With PET-OMAD-S (machine-learned potential), we obtain for CdPtGe (Pnma) (remark: doubtful: it relaxed to a cell whose proportions differ from the given one's by over 8%) a shear modulus (VRH average) of 27.80 GPa, a Hill-averaged Young's modulus of 77.37 GPa, a highest zone-center phonon frequency of the computed cell of 204.9 cm⁻¹, a ν (Hill average) of 0.392, a longitudinal acoustic velocity (polycrystalline average) of 3.595 km/s and a speed of sound (shear waves, polycrystal) of 1.517 km/s.

With HSEsol, we obtain for a CaHg2(11-20) slab (P6/mmm) (12.2 Å thick) (remark: doubtful: it includes the strain energy of another functional's geometry) a γ_surf of 0.90 J m⁻².

With r2SCAN+D3(BJ), we obtain for a Sn5S6(110) slab (C2/m) (11.8 Å thick) (remark: doubtful: the cells may differ in a second way, such as a distortion that only some of them made, so their differences needn't come from the stated change) a γ_surf of 0.18 J m⁻².

Calculations on LiCr2IO6 (R3) with r2SCAN meta-GGA yield a highest spin moment of any atom of 2.843 μ_B.

With DFT (PBEsol), we obtain for a Sc2AgGa(110) slab (P4/mmm) (7.0 Å thick) an E_vac − EF of 3.71 eV.

Calculations on a BeCdSn2As4(100) slab (I-4) (11.6 Å thick) with DFT (PBEsol) yield an E_vac − E_VBM of 4.74 eV.

With HISS, we obtain for a nanosheet of MnCoO4 (C2/m) (1-layer slab) a calculated bandgap energy of 3.58 eV.

Calculations on a neutral Mg-on-Au antisite (next to 6 Au, 1 Ga and 7 Mg) in Mg5Au6Ga (C2/m) (24-atom cell, from the pure elements) with r2SCAN+rVV10 (remark: doubtful: it includes the strain energy of another functional's geometry) yield a defect formation enthalpy ΔHf of 0.57 eV.

With HSE06 hybrid DFT, we obtain for a vanadium-on-Cu substitution in stannite Cu2CdSnSe4 (1-in-8 replacement) (remark: doubtful: it includes the strain energy of another functional's geometry) a substitution energy E_sub of 0.29 eV.

With r2SCAN+D3(BJ), we obtain for a MgZnGa(11-20) slab (P-6m2) (13.0 Å thick) a γ_surf of 1.11 J m⁻².

With r2SCAN+SOC, we obtain for Sc4RhPd2Ga (R-3m) an electronic DOS in a window of about ±0.4 eV centered on the Fermi energy of 0.552 states/eV per atom.

Calculations on the (100) surface of CrP2 (C2/m) (14.1 Å film) with r2SCAN meta-GGA yield an electronic DOS in a window of about ±0.2 eV centered on the Fermi energy of 0.340 states/eV per atom.

With r2SCAN meta-GGA, we obtain for a (111) thin film of Ti3Te (about 7 Å thick, with zirconium in place of the outermost titanium) an electronic DOS in a window of about ±0.2 eV centered on the Fermi energy of 0.956 states/eV per atom.

With rev-vdW-DF2, we obtain for a neutral missing Cu atom (site 2 of 3) in Ca2YCu9 (C2/m) (36-atom simulation cell) an electronic DOS in a window of about ±0.4 eV centered on the Fermi energy of 0.528 states/eV per atom.

Calculations on the (100) surface of MnFe2Ni3 (C2/m) (11.1 Å film) with DFT-LDA yield an electronic DOS in a window of about ±0.2 eV centered on the Fermi energy of 1.312 states/eV per atom, a spin polarization ratio near the Fermi energy of -51.07 % and a highest spin moment of any atom of 3.130 μ_B.

With r2SCAN+rVV10, we obtain for a Hf-on-Nb substitution in anti-NiAs-type NbN (1-in-18 replacement) an electronic DOS in a window of about ±0.4 eV centered on the Fermi energy of 0.227 states/eV per atom.

Calculations on a RuPS(001) slab (P2_1/c) (5.4 Å thick) with r2SCAN meta-GGA yield an E_vac − EF of 5.13 eV.

Calculations on Co2FeAl (I4/mmm) with DFT (PBEsol) yield a magnetic moment of 1.24 μ_B/atom. Measurements on Co2FeAl (Fm-3m) find a saturation moment per atom of 1.24 μB (bulk).

Calculations on a (001) thin film of Ta3Mo4 (approximately 11 Å thick, {100} in cubic notation) with DFT (PBEsol) yield a calculated bandgap energy of 0.00 eV.

Calculations on a Fr2VOF5(100) slab (I4mm) (9.5 Å thick) with r2SCAN+rVV10 yield a calculated smallest valence-to-conduction band gap at the same k-point of 2.982 eV.

With WC, we obtain for a Ga-on-Zn substitution in CaZnO2 (P3_121) (1-in-9 replacement) a calculated largest gap near EF of 2.264 eV and a calculated energy gap between occupied and unoccupied states of 0.000 eV.

Calculations on the (110) surface of La2Rh2Au (Cmmm) (3.8 Å film) with r2SCAN+SOC yield a calculated bandgap energy of 0.00 eV.

With HSEsol, we obtain for a neutral interstitial C atom in Ti3Ta2Ge3 (P6_3/mcm) (32-atom simulation cell) an electronic DOS in a window of about ±0.4 eV centered on the Fermi energy of 0.432 states/eV per atom.

With HSE06 hybrid DFT, we obtain for a Sc5AuAl4(110) slab (P4/mmm) (9.5 Å thick) (remark: doubtful: it includes the strain energy of another functional's geometry) a γ_surf of 1.33 J m⁻².